Computed values

Ag4Hg2Sn2S5ClSe2 (Cm), far pair by PET-OMat-S (machine-learned potential) → interaction energy of the pair (negative for attraction) 0.098 eV
V4HfTiO10 (Amm2, orthorhombic), neutral oxygen monovacancy (next to 2 Ti and 2 V), 48-atom cell by r²SCAN+D3(BJ) → net spin moment of the cell 24 μB, largest spin moment on one atom 1.608 μB